Calculated properties

Formula  Space group  Case  Theory  Remark  Result
tetragonal LaRhSb2  P4/nmm, #129  -  HSEsol  -  theoretical bandgap energy 0.00 eV
Ba2YMoO6  Fm-3m  (110) surface, 5.9 Å film  LDA  doubtful: it includes the strain energy of another functional's geometry  surface formation energy 1.48 J m-2